Computed values

Compound, Symmetry, Case, Functional, Remark, Result, experiment
AgTiBi2Te4, P2/m, at 2 GPa, DFT-r2SCAN, doubtful, DOS near EF (about ±0.2 eV) 0.569 states/eV per atom, -
In3Ga4P6As, Cm, -, DFT-PBEsol, -, cell volume per atom 22.6 A^3/atom, -
W2MoS2Se2Te2, P3m1, -3% biaxial strain in the (0001) plane, SevenNet-0+D3(BJ) (machine-learned potential), -, "strain energy per atom 28.19 meV per atom; average in-plane normal stress (+ tensile, − compressive) -7.703 GPa", -
Mo3Rh4Co, Cmm2, -, OFR2, -, DOS near EF (about ±0.2 eV) 1.086 states/eV per atom, -
Sr2TeI2, P-3m1, -, rev-vdW-DF2, without LO-TO splitting, top zone-centre optical mode 151 1/cm, -
Ru2Ir9Co, P4/mmm, 4.5 GPa, DFT-r2SCAN, -, DOS near EF (about ±0.4 eV) 0.909 states/eV per atom; spin polarisation near the Fermi level -2.40 %; highest spin magnetic moment among all atomic sites 1.949 μ_B, -
Kr, P63/mmc, 8 GPa, HSE06+BSE, -, refractive index at 589 nm including excitonic effects 1.754, "Kr (solid, Fm-3m) at ambient pressure: refractive index 1.367 (at 589 nm, 67 K)"
RuNi2Ga, P4/mmm, -, HISS, -, calculated E_gap 0.00 eV, -
Sr2Pd4As3Pb, P-4m2, -, DFT-PBEsol, -, cell volume per atom 20.6 A^3/atom, -
C6N6O3, P21/c, -, TASK, -, calculated smallest valence-to-conduction band gap at the same k-point 4.328 eV, -
Mg3Al2P4, C2/c, -, DFT-r2SCAN, -, calculated smallest valence-to-conduction band gap at the same k-point 1.903 eV, -
MoCoGe, P63mc, at 6 GPa, DFT-PBEsol, -, cell volume per atom 12.9 A^3/atom, -
Ag4AlGa3Te8, P1, -, PET-OMAD-S+D3(BJ) (machine-learned potential), -, cell volume per atom 27.6 A^3/atom, -
NbCoGa, P-62m, -, OFR2, doubtful: it includes the strain energy of another functional's geometry, ΔEf -0.35 eV atom⁻¹, -
Co9ZnGa2, P4/mmm, -, DFT-PBEsol, -, lattice constant a 3.535 Å; lattice constant c 10.59 Å; density ρ 9.227 g/cm3; average nearest-neighbor distance ⟨dNN⟩ 2.493 Å; minimum first-shell coordination distance d_min of Zn 2.491 Å; first-shell Zn bond distance (max.) 2.500 Å, -
W2RhAl3, R-3m, -, OFR2, doubtful: it includes the strain energy of another functional's geometry, ΔEf -0.33 eV atom⁻¹, -